Calculated properties

Compound  System  Method  Remark  ¹¹⁵In C_Q [MHz]
underdense amorphous InGaZnO$_4$ of density 4.75 g/cm³  In atom (bonded to 5 O; 3.96 Å from the defect) at an O vacancy (charge 0; the missing O was bonded to 2 In and 1 Ga; nearest metals Ga at 1.6 Å, In at 1.8 Å, In at 2.4 Å, Ga at 3.4 Å and In at 3.6 Å)  HSE06 on r2SCAN geometries  such values missed their lab check, which had only other elements; a learned potential made the glass  246